We ran r2SCAN shifted to the HSE06 gap on ordered Cs0.5Li0.5GdO2 (Cmcm) and found that its refractive index at long wavelengths is 1.93, its electronic permittivity is 3.72, its refractive index at 589 nm is 1.96, its birefringence at long wavelengths is 0.033, its birefringence at 589 nm is 0.036 and its Abbe number is 38.
We ran r2SCAN on Ir3La3Si (C2/m) and found that its colour CIELAB (L*) is 78, its colour CIELAB (a*) is 0.00, its colour CIELAB (b*) is -1 and its colour CIELAB (C*) is 1.